Computed values

crystal & symmetry & case & theory & result \\
\hline
LaSnSbO6 & P-31m & - & r²SCAN & m$_e$* 0.57 m₀ \\
Ba$_2$BiBr & R$\bar{3}$m & -2% (0001) biaxial strain & HSE06 & out-of-plane strain normal to (0001) 2.213 % \\
CoMoTiW & Imm2 & +1% uniaxial deformation along [010], cell otherwise fixed & GGA-PBEsol & ⟨d$_{NN}$⟩ 2.638 Å; minimum first-shell distance around W 2.628 Å; distance from W to its farthest first-shell neighbor 3.130 Å \\
Gd2Zn2Cu & C2/m & - & HISS & theoretical bandgap energy 0.00 eV \\